First-principles data

r2SCAN on HSE06 geometries run on Si, N-Ge pair (N(i)–Ge(Si)), charge 0, spin 1/2, about Cs symmetry, nucleus: Si with 1 N at 1.77 Å and 4 Si at 2.33 to 2.66 Å, 2.66 Å from the atom with the most spin (remark: rough, as it's sensitive to the k-mesh; the isotropic part lacks core polarization) finished: isotropic ²⁹Si hyperfine coupling a = -16.8 MHz, axial ²⁹Si hyperfine coupling b (A∥ = a + 2b) = -2.20 MHz